Simulation summary

Calculations on a surface Zr atom (bonded to 6 O, and to Cl of the adsorbate; 1.5 Å below the adsorbate-free surface's top heavy atom; one of 2 alike) beside intact adsorbed HfCp2Cl2 on monoclinic ZrO<sub>2</sub>(-111) hydroxylated to 4.5 bridged OH groups/nm² (adsorbed at an areal density of 0.75/nm²) with r2SCAN ΔSCF on r2SCAN+rVV10 geometries (remark: its lab check passed, but had no case like this; partly dissociated, with a bond stretched by over 18%; at best metastable, as a reacted form is lower; a bond of the surface opens; less sure for a transition metal in a compound) yield a binding energy offset of the zirconium 3d5/2 photoemission peak from the substrate's own peak of 0.09 eV, a Zr 3d5/2 BE shift from the substrate line (initial-state part only) of 0.11 eV and a core-hole screening contribution to the Zr 3d5/2 BE shift relative to the substrate signal of -0.02 eV.